Computed values

An O atom (bonded to 1 Ga and 2 Zn; 3.33 Å from the defect) at an O vacancy holding one H (charge +1; as H on metal; the missing O was bonded to 2 In and 1 Ga; nearest metals Ga at 1.8 Å, In at 2.0 Å, In at 2.4 Å, Zn at 3.2 Å and Zn at 3.3 Å) in a-InGaZnO4 obtained at a quenching rate of 3 K ps⁻¹ was studied in r2SCAN (remark: such values missed their lab check; a learned potential made the glass), where its ¹⁷O NMR quadrupolar coupling parameter C_Q equals 3.65 MHz and its asymmetry parameter of the nuclear quadrupole interaction equals 0.07.

wurtzite GaN with Zn on 8.33% of the cation sites and O on 8.33% of the anion sites (zero external stress, random alloy modelled by one Ga44Zn4N44O4 SQS) was studied in r2SCAN (remark: the same calculation in r2SCAN+rVV10 missed its lab check), where its high-frequency relative permittivity ε∞ perpendicular to c equals 5.30 and its ε∞,∥ equals 5.47.

A free-standing 1.31 nm thick (100) film of CoSi (P213) (24 atomic layers, both faces Co/Si-terminated and cut 0.87 Å above the next Co/Si layer, 300 K, current along the more conductive in-plane <100> axis) was studied in r2SCAN (remark: not checked against measurements; magnetic here, unlike the bulk, perhaps spuriously; functionals differ widely on its moments), where its ballistic conductance per unit width G/W equals 3.86 G₀/nm, its G_ballistic/A equals 0.228 ×10¹⁵ S/m², its ballistic conductance per unit area relative to bulk equals 3.47, its σ/σ_bulk (same constant τ) equals 3.93 and its percentage of ballistic conductance from the spin channel that dominates transport equals 50 %.

An O atom (bonded to 2 In and 1 Ga; 3.82 Å from the defect) at an O vacancy holding one H (charge +1; as H on metal; the missing O was bonded to 4 In; nearest metals In at 2.0 Å, In at 2.4 Å, In at 2.5 Å, In at 2.6 Å and In at 3.2 Å) in non-crystalline In-Ga oxide of metal composition In:Ga = 3:1 was studied in LAK on r2SCAN geometries (remark: such values missed their lab check; a learned potential made the glass), where its ¹⁷O NMR quadrupolar coupling parameter C_Q equals 2.87 MHz.

Within transition-state theory on rev-vdW-DF2//r2SCAN+rVV10, the reaction HfCp(NMe2)3 → Hf(C5H5)(NMe2)2* + NMe2* (HfCp(NMe2)3 = (cyclopentadienyl)tris(dimethylamido)hafnium) at a full inhibitor layer of CF3COOH (bound by CF3COOH → C2O2F3* + ½ H2; 6.3 per nm²) on bare Ru(0001) (1.57 nm² cell, gas at 10 Pa) (remark: not checked against measurements; a surface atom is drawn up, over an unknown barrier; from a constrained structure, not a true saddle; its electronic state is in doubt; the adsorbed precursor is ionized, so this holds only at about one per cell; the top may be a constrained point on the way into the layer; with estimated vibrations) is found to have a log10 k_fwd (k_fwd in s⁻¹, adsorbed reactant) at 250 °C of -54.7.

Within HSE06, the complex formed by a substitutional Sn dopant and a C interstitial in diamond cubic silicon (most stable configuration of each charge state) (remark: a charge isn't stable at this strain) is found to have a formation energy relative to the unstrained crystal at -2% biaxial strain in the (001) plane, most stable orientation, defect charge -1, Fermi energy at the valence band edge of -223 meV and a formation energy relative to the unstrained crystal at +2% biaxial strain in the (001) plane, most stable orientation, defect charge -1, Fermi energy at the valence band edge of -654 meV.

substitutional N on the O site in amorphous In-Ga-O (In:Ga = 1:1) (in place of an O atom that was bonded to two Ga (1.98, 2.04 Å) and two In (2.16, 2.54 Å)) was studied in HSE06 (relaxed in HSE06) (remark: a learned potential made the glass; not checked against measurements, and a related check on crystals missed; one site in one model), where its effective U parameter (correlation energy) equals -0.70 eV.

the fcc Ir(111) / 7 atomic planes of Ta-terminated WC-type TaN(0001) / fcc Ir(111) junction (bottom-to-top order, 16:13:16 commensurate interface supercell (surface cells per layer), max. strain 1.8%, layer-to-layer twist of close-packed rows 14°, then 14°, top electrode twinned with respect to the bottom one) was studied in PBEsol (remark: the same calculation in r2SCAN missed its lab check; an idealized interface), where its interfacial adhesion energy of the top Ir on TaN equals 6.17 J/m2.

Within HSE06, wurtzite AlN with Hf on 4.17% of the cation sites and C on 4.17% of the anion sites (stress-free, one quasi-random Al46Hf2C2N46 cell) is found to have a static relative permittivity εr normal to c at constant strain of 8.13 and a clamped static relative permittivity along the c axis of 11.11.

Mo vacancy next to an tellurium vacancy in free-standing monolayer 2H-MoTe2 was studied in HSE06 (remark: such values missed their lab check), where its ε(+/0) − Ev equals 0.19 eV, its Ec − ε(+/0) equals 1.38 eV, its absolute (+1/0) transition level (vacuum level = 0) equals -5.02 eV, its ε(0/-) − Ev equals 0.76 eV, its Ec − ε(0/-) equals 0.81 eV and its absolute (0/-1) transition level (vacuum level = 0) equals -4.46 eV.

Within r2SCAN+rVV10, an Mo(110) substrate with a pseudomorphic Au coating (1 monolayer) is found to have a WF of 4.89 eV, a shortest distance between the first layer and substrate Mo atoms of 2.87 Å, a net Bader charge per atom of the first layer of -0.29 e, an absolute Hirshfeld spin moment per atom of the top layer of 0.00 μB and a surface-layer d-band centre with respect to the Fermi level of -4.26 eV.

Within HSE06 on r2SCAN geometries, an O atom (bonded to 1 Ga and 2 Zn; to 1 In, 2 Ga and 1 Zn without the defect; 3.10 Å from the defect) at interstitial H (charge +1; as a hydroxyl; nearest metals Zn at 2.4 Å, In at 2.6 Å, Zn at 2.6 Å, Ga at 2.7 Å and In at 2.8 Å) in amorphous mixed oxide of indium, gallium and zinc in the atomic proportions 2:1:1 (remark: such values missed their lab check; a learned potential made the glass; includes a lasting rearrangement of the glass) is found to have a ¹⁷O NMR quadrupolar coupling parameter C_Q of 4.52 MHz.

Within optB88-vdW//r2SCAN+rVV10, bis(ethylcyclopentadienyl)ruthenium adsorbed on a full inhibitor layer of thiophene (bound by thiophene → C4H3S* + ½ H2; 3.9 per nm²), less one molecule per cell, on bare TiN(100) (1.78 nm² cell) (remark: not checked against measurements) is found to have a non-dissociative adsorption energy (negative if bound) of -1.34 eV.

the gas-phase dissociation HfO(OH) → HfO + OH was studied in ωB97M-V//ωB97X-D3(BJ) (remark: not checked against measurements), where its bond dissociation energy at 0 K equals 4.60 eV.

The reaction Hf(NMe2)4 → HfC8H24N4(H)* (in which the surface's O-H bond parts, with what it took from the surface in brackets; Hf(NMe2)4 = tetrakis(dimethylamido)hafnium) at a full inhibitor layer of hexamethyldisilazane (bound by SiMe3(NHSiMe3) + H* → SiC3H9* + SiC3H11N; 2.5 per nm²), less one molecule per cell, on OH-terminated amorphous HfO2 (6.7 OH nm⁻²) (surface cell area 1.19 nm²) was studied in optB88-vdW//r2SCAN+rVV10 (remark: not checked against measurements; one patch of a glass that a learned potential made), where its transition-state energy relative to the separated reactants equals -1.13 eV, its activation energy from the adsorbed state equals 0.20 eV and its shift of the transition-state energy by the inhibitor, inhibited less uninhibited surface, each at its best site equals 1.15 eV.

A surface Ta atom (bonded to 5 N, and to F and C of the adsorbate; 0.1 Å below the adsorbate-free surface's top heavy atom) beside reacted hexafluorobutadiene (split into C4F2 (on N and Ta) and 4 × F (on Ta)) on distorted, bare (100) slab of cubic TaN (0.65 nm⁻² coverage) was studied in RPBE ΔSCF on r2SCAN+rVV10 geometries (remark: its lab check passed, but had no case like this; the thin slab distorts; the surface is metastable, as it has a lower form; the slab is probably too thin, so it may be 0.4 eV off; other products may be lower), where its Ta 4f7/2 binding energy shift relative to the substrate peak equals 0.88 eV.

Within r2SCAN-D4//ωB97X-D3(BJ), the gas-phase dissociation SiMe3Br → SiMe2Br + CH3 (remark: not checked against measurements) is found to have a bond dissociation energy at 0 K of 3.60 eV.

Within r2SCAN+rVV10, La/Ta co-substituted anatase TiO2 with 1 La and 1 Ta on the Ti sublattice per 16 f.u. (minimum-energy configuration among those examined, symmetry C2, at zero applied stress) (remark: not checked against measurements) is found to have an average Ti bond length of 1.933 Å, a minimum bond length around Ti of 1.713 Å, a Ti-site ECoN of 5.6, a maximum displacement d_max of Ti from its ideal site of 0.30 Å, an average Ta bond length of 1.981 Å and a minimum bond length around Ta of 1.950 Å.

Within transition-state theory on ωB97M-V//r2SCAN+rVV10, the ligand transfer F* + AlCl(CH3)2 → Cl* + AlF(CH3)2, which hands Cl to a top La atom (originally bonded to 9 F) on (0001) facet of LaF3 (1.33 nm² supercell) (remark: r2SCAN+rVV10 missed its lab check on barriers; a higher saddle may lie on the way; a lower path may exist; the products lie above the transition state; the saddle may be that of another motion) is found to have a log10 of the surface reaction rate constant in s⁻¹ at 150 °C, from the adsorbed state of 7.4, a log10 of the surface reaction rate constant in s⁻¹ at 250 °C, from the adsorbed state of 8.5 and a log10 of the surface reaction rate constant in s⁻¹ at 350 °C, from the adsorbed state of 9.3.

An In atom (bonded to 6 O; 3.65 Å from the defect) at an O vacancy holding two H (charge 0; as two H on metals; the missing O was bonded to 1 In and 3 Ga; nearest metals Ga at 2.1 Å, Ga at 2.1 Å, In at 2.3 Å, Ga at 2.8 Å and In at 3.5 Å) in non-crystalline In-Ga oxide of metal composition In:Ga = 1:5 was studied in r2SCAN (remark: such values missed their lab check, which had only other elements; a learned potential made the glass), where its nuclear quadrupole interaction constant C_Q(¹¹⁵In) equals 181 MHz and its asymmetry parameter of the nuclear quadrupole interaction equals 0.67.

Within r2SCAN-D4//ωB97X-D3(BJ), the gas-phase Al(CH3)3 + AlI3 ligand-exchange product complex before dissociation into Al(CH3)2I and Al(CH3)I2 (spin-zero state) (remark: not checked against measurements) is found to have a 298 K enthalpy referenced to the isolated reactants of -136.8 kJ mol⁻¹.

Within binary-encounter-Bethe (BEB) theory on Hartree-Fock orbitals with an ωB97M-V threshold, gaseous Ti(NCO)4 (name: tetrakis(isocyanato)titanium) (remark: not checked against measurements; Hartree-Fock's electronic state may differ from DFT's) is found to have a Maxwellian electron-impact ionization rate coefficient at Te = 2 eV of 1.9e-16 m³/s, a Maxwellian electron-impact ionization rate coefficient at Te = 3 eV of 1.9e-15 m³/s, a Maxwellian electron-impact ionization rate coefficient at Te = 5 eV of 1.5e-14 m³/s and a Maxwellian electron-impact ionization rate coefficient at Te = 10 eV of 9.5e-14 m³/s.

an intermediate of the gas-phase oxidative addition Mo(CH2CHCH2)Cp(CO) + Si2H6 → Mo(CH2CHCH2)(SiH3)2Cp(CO) (S = 0, new bonds formed and old bonds not yet broken) was studied in r2SCAN-D4//ωB97X-D3(BJ) (remark: not checked against measurements), where its 298 K enthalpy referenced to the isolated reactants equals -134.8 kJ mol⁻¹.

the aqueous cleavage of the Si-N bond of Si(NH2)3-NH2 (a cluster model of silicon nitride) by HF2⁻ (3 further explicit waters, etchant at 1 mol/L, associative path) was studied in ωB97M-V/SMD//B3LYP-D4 (remark: this method missed its lab check; ωB97M-V's Si-N barriers are far below those from measured etch rates), where its gas-phase electronic contribution to ΔG‡ at 25 °C equals -3.2 kJ mol⁻¹, its continuum solvation contribution to ΔG‡ at 25 °C equals -37.6 kJ mol⁻¹, its zero-point vibrational energy (ZPVE) contribution to the Gibbs energy of activation at 25 °C equals 21.0 kJ mol⁻¹, its finite-temperature enthalpy correction to the Gibbs free energy barrier (without ZPVE) at 25 °C equals -1.1 kJ mol⁻¹ and its entropic component of the activation free energy (−TΔS, 25 °C) equals 52.7 kJ mol⁻¹.